{"compound": "ordered Mg0.5Zn0.5O", "space_group": "Pmc2_1, No. 26", "system": "substitutional Mo impurity at the Mg site, alloy with an ordered atomic arrangement", "method": "DD-RSH-CAM", "distance from the Mo atom to its nearest neighbour, O (charge 0) [Å]": 2.07, "displacement of the Mo atom from the lattice site (charge 0) [Å]": 0.25}
{"compound": "zirconium orthosilicate", "space_group": "I4_1/amd, No. 141", "system": "substitutional Mo impurity at the Si site", "method": "DFT (r2SCAN)", "distance from the Mo atom to its nearest neighbour, O (charge -1) [Å]": 1.91, "displacement of the Mo atom from the lattice site (charge -1) [Å]": 0.00, "distance from the Mo atom to its nearest neighbour, O (charge -3) [Å]": 1.98, "displacement of the Mo atom from the lattice site (charge -3) [Å]": 0.68, "distance from the Mo atom to its nearest neighbour, O (charge -4) [Å]": 1.98, "displacement of the Mo atom from the lattice site (charge -4) [Å]": 0.76}